According to DFT (r2SCAN), AuPaO4 (space group I4/mcm) has a volume of 13 Å³/atom.

According to DFT (r2SCAN), a (001)-oriented surface of Co₅Ni₂Pt₅ (space group P-1) (slab: large) has an adsorption energy of O by r2SCAN of 0.69 eV.

At the a hydrogen-like model (on r2SCAN+rVV10's band mass) level, the hydrogen interstitial in ordered Hg₀.₅Cd₀.₅F₂ (space group P4/mmm) (remark: a hydrogen-like estimate) shows an interstitial hydrogen's donor level below the conduction-band bottom, by HSE06 of 0.07 eV and a defect's deepest level by HSE06, from the nearer band edge of 0.07 eV.

According to DFT (r2SCAN), Au₃Pt₁₀Zn₃ (space group C2/m) has a density of 18.54 g/cm³, an energy above competing phases of 32 meV/atom, a cohesive energy of 4.71 eV/atom and a states at Fermi level of 0.73 per eV per atom.

According to DFT (r2SCAN), CuSiSr (space group P6₃/mmc) has a formation energy of -0.4 eV/atom.

According to the study of doping limits (r2SCAN, against HSE06's band edges), ordered Mg₀.₂₅Zn₀.₇₅O (space group Pmn2₁) has a p-type doping limit above the valence-band top of 0.22 eV and a n-type doping limit below the conduction-band bottom of -1.46 eV.

At the DFT (r2SCAN) level, Al₃Ni₄Y₂ (space group Cmce) shows a root-mean-square Fermi velocity of 3.43 10⁵ m/s, a plasma frequency along a of 2.94 eV, a plasma frequency along b of 3.65 eV and a plasma frequency along c of 3.19 eV.

According to DFT (r2SCAN), Al₅N₁₂Zr₁₆ (space group Pmma) has an energy above competing phases of 36 meV/atom and a states at Fermi level of 0.34 per eV per atom.

At the r2SCANh level, Al₁₉As₁₈P₃S₂₀Zn₂₀ (space group Cm) shows a calculated band gap of 1.7 eV.

According to DFT (r2SCAN), As₂LaPd₄ (space group P4₂/mnm) has a magnetic moment of 0.0 μB/atom.

At the hybrid DFT (HSE06) level, BiRb₃S₃ (space group P2₁3) shows a calculated band gap of 3.4 eV.

At the DFT (r2SCAN) level, a (101)-oriented surface of Cd₃SiO₅ (cadmium oxyorthosilicate) (space group P4/nmm) (remark: may be polar) shows a surface energy of 1.5 J/m2.

At the DFT (r2SCAN) level, F₆SnTi (space group P-43m) shows a calculated band gap of 3.3 eV.

At the r2SCAN+U level, Mn₇O₈ (space group Fm-3m) (remark: the magnetic order is undecided) shows a largest atomic moment of 4.25 μB, a magnetisation of 0.21 T and a lead of parallel spins over the best other order of -53 meV per magnetic atom.

According to DFT (r2SCAN), K2MgAu9 (space group Pmna) has a shear modulus of 30 GPa and a Young's modulus of 80 GPa.

At the DFT (r2SCAN) level, the (01-1) surface of Lu12Zr11PO41N (space group P1) shows a surface energy of 1.1 J/m2.

At the a search for surface states (r2SCAN) level, Br₄Cs₂INW (space group I4mm) (remark: the crystal distorts in a learned potential) shows a calculated part of the gap that surface states fill of 0.12 eV, a calculated reach of filled surface states into the gap of 0.08 eV and a calculated reach of empty surface states into the gap of 0.04 eV.

At the DFT (r2SCAN) level, MgTi4C3N2 (space group R-3m) shows a magnetic moment of 0.0 μB/atom.

According to a learned potential, on slabs that it relaxed and DFT didn't, As₁₀Cs₃Ga₁₃ (space group R-3) has a mean surface energy of the equilibrium shape, from slabs that a learned potential relaxed and DFT didn't of 0.66 J/m², a share of the equilibrium shape on its main form of face, from slabs that a learned potential relaxed and DFT didn't of 19 %, a flatness of the equilibrium shape, from slabs that a learned potential relaxed and DFT didn't of 1.08, an elongation of the equilibrium shape, from slabs that a learned potential relaxed and DFT didn't of 1 and a sphericity of the equilibrium shape, from slabs that a learned potential relaxed and DFT didn't of 0.96.

At the DFT (r2SCAN) level, Ta2Zn2N (space group P-3m1) shows a volume of 14 Å³/atom.

At the DFT (r2SCAN) level, C₂TaZr (space group P6₃/mmc) shows a bulk modulus of 281 GPa.

According to the study of a defect (r2SCAN, against HSE06's band edges), interstitial H in YScN2 (space group R-3m) has a defect's formation energy in mid-gap, under the growth that favours it of 0.54 eV.

According to DFT (r2SCAN), AgAuSe (space group P2₁/m) has a magnetic moment of 0.0 μB/atom.

At the RPA, on RPBE's structures level, the (010) surface of monoclinic Cu2SiS3 (space group Cc) (sites: 1) shows an adsorption energy of H in the RPA of 0.02 eV.

At the hybrid DFT (HSE06) level, Ag₄Br₄Ge₃H₁₂I₈P₄Sn (space group P1) shows a formation energy of -0.3 eV/atom.

At the hybrid DFT (HSE06) level, LaN₅Zr₃ (space group P2/m) shows a calculated least direct gap of 0.37 eV and a calculated band gap with spin-orbit coupling of 0.36 eV.

According to DFT (r2SCAN), a (110)-oriented surface of Ba₇F₁₇Y (space group F-43m) has a surface energy of 0.5 J/m2.

According to hybrid DFT (HSE06), Bi₂O₁₃SiSn₄ (space group C2/c) has a calculated band gap of 2.9 eV.

At the r2SCAN+U+rVV10 level, Ni(NO₃)₂ (nickelous nitrate) (space group P-1) shows a bulk modulus of 19 GPa.

At the r2SCAN+rVV10 level, BaZn3O4 (space group P2/c) shows a calculated least direct gap of 2.23 eV.

At the DFT-PBEsol level, a (102)-oriented surface of Bi₂NiPb (space group Pnma) (spin-restricted) shows a surface energy of 0.3 J/m2.

At the an independent-particle absorption spectrum (r2SCAN, shifted to HSE06's gap) level, CaLi₂N₆Na₂Si₂Sr₂ (space group Cm) (gap: HSE06, wavelength: 589, thickness: 500) shows a calculated height of the onset of absorption above the band gap of 0.31 eV, a refractive index at 589 nm of 2.17 and a birefringence at 589 nm of 0.109.